Compound; Symmetry; System; Theory; Remark; Result
Ti3In3Al2; P-62m; -; r²SCAN; -; density of states N(E) averaged over approximately EF ± 0.2 eV 0.809 states/eV per atom
Nb2S9; P-1; -; r2SCAN+D3(BJ); -; "a 7.784 Å; unit-cell parameter b 7.853 Å; length of lattice vector c 8.123 Å"
TiWO3; C2/m; (100) facet, thickness t = 15.6 Å; HSE; -; density of states N(E) averaged over approximately EF ± 0.2 eV 0.229 states/eV per atom
ordered Sn0.2Si0.8C; Cm; P(C) center (site 2 of 5), 1 of 15 replaced; PET-MAD-S 1.6 (machine-learned potential); -; substitution energy 0.74 eV
In2MnNiO6; P21/c; (010) surface, 5.3 Å film; r²SCAN; doubtful: two programs disagree under PBEsol; net magnetic moment μ 0.50 μB/atom
Sc5Ru4Pt; P4/mmm; (101) surface, 9.4 Å film; GGA-PBEsol; -; vacuum work function 3.53 eV
Y2Ir3GaSi4; P-4m2; Al(Ga) center, 1 of 4 replaced; r²SCAN; -; substitution energy -0.58 eV
BaAlAs2O8; P-3m1; -; MACE-MPA-0 (machine-learned potential); -; "GH 28.93 GPa; Hill Young's modulus EH 76.10 GPa; second-order elastic constant C11 142.2 GPa; second-order elastic constant C12 69.05 GPa; second-order elastic constant C13 35.42 GPa; second-order elastic constant C33 86.56 GPa"
Hf4NbMoC4N2; C2; -; r2SCAN+SOC; doubtful: it includes the strain energy of another functional's geometry; enthalpy of formation -0.96 eV per atom
Rh2Pt; I4/mmm; (100) facet, thickness t = 8.1 Å; mBEEF; doubtful: it includes the strain energy of another functional's geometry; E_surf 2.31 J m-2
FeIn2S4; I-42m; (101) surface, 14.8 Å film; PET-OMat-S (machine-learned potential); -; E_surf 0.42 J m-2
MgHfZrPd; P4mm; (110) facet, thickness t = 13.8 Å; HSE; -; vacuum work function 3.87 eV